an isolated pair of neutral Li atoms, lowest electronic state found, classical scattering by the repulsive part of the potential, by centre-of-mass energy by scalar-relativistic PBE0 (remark: not checked against measurements) -> momentum-transfer cross section (at 100 eV) 0.605 Å², momentum-transfer cross section (at 300 eV) 0.212 Å², momentum-transfer cross section (at 1000 eV) 0.0490 Å²
isolated C⁰–In⁰ atom pair, energy: CM frame, scattering: classical, potential: repulsive part, state: lowest found by scalar-relativistic PBE0 (remark: not checked against measurements) -> momentum-transfer cross section (at 100 eV) 2.68 Å², momentum-transfer cross section (at 300 eV) 1.54 Å², momentum-transfer cross section (at 1000 eV) 0.747 Å², momentum-transfer cross section (at 3000 eV) 0.325 Å²
isolated Zr⁰–Au⁰ atom pair, energy: CM frame, scattering: classical, potential: repulsive part, state: lowest found by scalar-relativistic CCSD(T) (remark: not checked against measurements) -> momentum-transfer cross section (at 100 eV) 5.16 Å², momentum-transfer cross section (at 300 eV) 3.40 Å²
isolated Ni⁰–Lu⁰ atom pair, energy: CM frame, scattering: classical, potential: repulsive part, state: lowest found by scalar-relativistic MP2 (remark: not checked against measurements; less sure, as one determinant describes the pair poorly; far from CCSD(T), as second order isn't enough) -> momentum-transfer cross section (at 100 eV) 3.88 Å², momentum-transfer cross section (at 300 eV) 2.58 Å²
isolated Cs⁰–La⁰ atom pair, energy: CM frame, scattering: classical, potential: repulsive part, state: lowest found by scalar-relativistic r2SCAN (remark: not checked against measurements) -> momentum-transfer cross section (at 100 eV) 6.85 Å², momentum-transfer cross section (at 300 eV) 4.12 Å², momentum-transfer cross section (at 1000 eV) 2.18 Å², momentum-transfer cross section (at 3000 eV) 1.15 Å²
an isolated pair of neutral He and Ar atoms, lowest electronic state found, classical scattering by the repulsive part of the potential, by centre-of-mass energy by scalar-relativistic PBE0 (remark: the same calculation in r2SCAN missed its lab check on noble gases' repulsion below 80 eV) -> momentum-transfer cross section (at 100 eV) 1.27 Å², momentum-transfer cross section (at 300 eV) 0.565 Å², momentum-transfer cross section (at 1000 eV) 0.190 Å², momentum-transfer cross section (at 3000 eV) 0.0552 Å²
an isolated pair of neutral Se and Bi atoms, lowest electronic state found, classical scattering by the repulsive part of the potential, by centre-of-mass energy by scalar-relativistic MP2 (remark: not checked against measurements) -> momentum-transfer cross section (at 100 eV) 5.30 Å², momentum-transfer cross section (at 300 eV) 3.40 Å²
isolated Kr⁰–Te⁰ atom pair, energy: CM frame, scattering: classical, potential: repulsive part, state: lowest found by scalar-relativistic LDA (remark: not checked against measurements) -> momentum-transfer cross section (at 100 eV) 5.39 Å², momentum-transfer cross section (at 300 eV) 3.32 Å², momentum-transfer cross section (at 1000 eV) 1.82 Å², momentum-transfer cross section (at 3000 eV) 0.951 Å²
isolated S⁰–Ar⁰ atom pair, energy: CM frame, scattering: classical, potential: repulsive part, state: lowest found by scalar-relativistic r2SCAN (remark: not checked against measurements) -> momentum-transfer cross section (at 100 eV) 3.35 Å², momentum-transfer cross section (at 300 eV) 1.93 Å², momentum-transfer cross section (at 1000 eV) 0.827 Å², momentum-transfer cross section (at 3000 eV) 0.355 Å²
isolated P⁰–Rb⁰ atom pair, energy: CM frame, scattering: classical, potential: repulsive part, state: lowest found by scalar-relativistic CCSD(T) (remark: not checked against measurements) -> momentum-transfer cross section (at 100 eV) 4.03 Å², momentum-transfer cross section (at 300 eV) 2.32 Å², momentum-transfer cross section (at 1000 eV) 1.09 Å², momentum-transfer cross section (at 3000 eV) 0.514 Å²
an isolated pair of neutral K and Y atoms, lowest electronic state found, classical scattering by the repulsive part of the potential, by centre-of-mass energy by scalar-relativistic r2SCAN (remark: not checked against measurements) -> momentum-transfer cross section (at 100 eV) 4.40 Å², momentum-transfer cross section (at 300 eV) 2.56 Å², momentum-transfer cross section (at 1000 eV) 1.25 Å², momentum-transfer cross section (at 3000 eV) 0.599 Å²
isolated Sb⁰–Pt⁰ atom pair, energy: CM frame, scattering: classical, potential: repulsive part, state: lowest found by scalar-relativistic PBE0 (remark: not checked against measurements) -> momentum-transfer cross section (at 100 eV) 5.69 Å², momentum-transfer cross section (at 300 eV) 3.79 Å², momentum-transfer cross section (at 1000 eV) 2.19 Å², momentum-transfer cross section (at 3000 eV) 1.23 Å²